compound & case & theory & remark & result \\
\hline
clean (001) face of TiSi$_{2}$ in the C54 structure & surface Ti atom (bonded to 8 Si, and to C of the adsorbate; 0.1 Å below the adsorbate-free surface's top heavy atom) beside intact adsorbed CH2, 0.64 nm⁻² coverage & PBEsol ΔSCF on r2SCAN+rVV10 geometries & its lab check passed, but had no case like this; the thin slab distorts; the surface is metastable, as it has a lower form & core-level Ti 2p3/2 binding-energy shift (relative to the substrate's own line) 0.33 eV \\
polar Pca2₁ phase of HfO$_{2}$ with 6.25 cat.% Sn & (001)-oriented film at +2% epitaxial strain, biaxial, one Hf$_{30}$Sn$_{2}$O$_{64}$ special quasirandom structure, uniform switching through the t-phase & r2SCAN+rVV10 & not checked against measurements; the tetragonal structure is no minimum here, so the path may pass by others & energy of the reversed state relative to the start, with the dopants left in place 1.3 meV per formula unit; spontaneous polarization (half the charge switched along c) 43.5 μC/cm² \\
Ru(0001) with one hcp-bound O atom per four top-layer Ru atoms (2×2 periodicity) & F atom (bonded to Ti, and to Ru of the surface; one of 2 alike) of intact adsorbed TiF4, 0.99 nm⁻² coverage & PBEsol ΔSCF on r2SCAN+rVV10 geometries & not checked against measurements; a bond of the surface opens & core-level F 1s binding-energy shift (relative to F bonded to Ti in gaseous TiF4, after adding the adsorbate-free surface's work function) -3.73 eV \\
gaseous S(NMe2)2 & name: bis(dimethylamido)sulfur & PBE0-D3(BJ)//ωB97X-D3(BJ) & not checked against measurements; the ion is at best metastable & adiabatic electron affinity (the anion is in loosely held pieces) -0.42 eV; anion vertical detachment energy (the anion is in loosely held pieces) 1.99 eV \\